Simulation summary

According to r²SCAN, InTl2KF4 (space group Pm) has a mean electronic relative permittivity of 3.886 and a long-wavelength refractive index (mean over directions) of 1.971.
According to GGA-PBEsol, Cd2BeTe3 (space group P3m1) (+2.4% biaxial strain in the (0001) plane, other dimensions held) (remark: doubtful) has a mean electronic relative permittivity of 8.497 and a long-wavelength refractive index (mean over directions) of 2.915.